First-principles data

When Co5Pd4H (I4/mmm) is calculated with r2SCAN, the density is 10.07 g/cm³, the energy above competing phases is 87 meV/atom, the cohesive energy is 4.18 eV/atom and the states at Fermi level is 0.53 per eV per atom.
We ran r2SCAN on CaLuAlO4 (P4/nmm) and found that its volume is 11.0 Å³/atom.
We ran PBE on SrZnSiO4 (P1) and found that its density is 4.13 g/cm³, its energy above competing phases is 33 meV/atom and its cohesive energy is 5.36 eV/atom.
When Dy2CoCrO6 (P21/c) is calculated with BEEF-vdW (remark: 4f moments left out), the largest atomic moment is 2.29 μB, the magnetisation is 0.00 T and the lead of parallel spins over the best other order is -15 meV per magnetic atom.
When RaHfBr6 (R-3) is calculated with r2SCAN+rVV10, the formation energy is -1.88 eV/atom.
We ran HSE06 on Na4ReO4N (I4) and found that its computed band gap is 4.05 eV.
We ran HSE06 on AuBr (P4_2/ncm) and found that its computed least direct gap is 2.59 eV.
When Pt7Pb (I4/mmm) is calculated with r2SCAN, the net magnetic moment is 0.00 μB/atom.
We ran r2SCAN on RbFeCr2O8 (C2/m) and found that its density is 3.25 g/cm³, its energy above competing phases is -29 meV/atom and its cohesive energy is 4.82 eV/atom.
We ran HSE06 on Tl2Sn2S3 (C2/c) and found that its computed band gap is 1.10 eV.
When UNi2P2 (I4/mmm) is calculated with r2SCAN, the shear modulus is 57.7 GPa and the Young's modulus is 151 GPa.
When LiAlSeBr2 (C222_1) (gap: HSE06, wavelength: 589, thickness: 500) is calculated with r2SCAN with independent particles and HSE06's gap, where absorption reaches 1 per μm (remark: by direct transitions alone, 0.12 eV above the indirect gap), the photon energy at which absorption reaches 1 per μm is 4.96 eV.
When CuFe3O6 (R3) (compare: mixture) is calculated with LDA, the computed band gap in LDA is 0.00 eV.
We ran r2SCAN on Gd2PtAs2 (P6_3/mmc) and found that its largest atomic moment is 7.04 μB, its magnetisation is 0.73 T, its size of the spin polarisation at Fermi level is 31 % and its lead of parallel spins over the best other order is -1 meV per magnetic atom.
When Mg5TeSe3S (P1) is calculated with a fit to the RPA's screening (on r2SCAN's bands), the inverse range of the screening is 1.14 Å⁻¹.
When GdAl2C2 (P-3m1) is calculated with r2SCAN, the shear modulus is 122 GPa and the Young's modulus is 289 GPa.
We ran r2SCAN on Na2YTe2Cl (P-3m1) and found that its volume is 28.9 Å³/atom.
When Fe2PdO6 (P312) is calculated with r2SCAN+U, the largest atomic moment is 3.94 μB, the magnetisation is 0.00 T and the lead of parallel spins over the best other order is -11 meV per magnetic atom.
We ran r2SCAN on La2Mn3RuSi4 (C2/m) and found that its density is 5.99 g/cm³, its energy above competing phases is 15 meV/atom, its cohesive energy is 4.95 eV/atom and its states at Fermi level is 0.45 per eV per atom.
We ran vdW-DF-cx on ZnPtO3 (R-3) and found that its volume is 10.8 Å³/atom.
When LiCu3P8 (P-1) is calculated with HSE06, the formation energy is -0.26 eV/atom.
When HgBe2CrF6 (C2/m) is calculated with r2SCAN+U, the formation energy is -2.87 eV/atom.
When Cr2Ta4O13 (C2/m) is calculated with PBE, the computed least direct gap is 1.42 eV.
When MnCoAs (P-62m) is calculated with r2SCAN+rVV10 (remark: the magnetic order is undecided), the net magnetic moment is 1.42 μB/atom.